First-principles data

PBEsol predicts that orthorhombic O4TiV [Cmmm] has an atomic volume of 10.0 Å3/atom.

PBE gives cubic ordered InSb0.25P0.75 [P-43m] an atomic volume of 28.8 Å3/atom.

MACE-MPA-0+D3(BJ) (machine-learned potential) gives rhombohedral ordered TiPtGe0.5Si0.5 [R3m] an atomic volume of 17.0 Å3/atom.

PBEsol predicts that tetragonal Ba2OS5Ti2 [I4/mmm] has an atomic volume of 20.0 Å3/atom.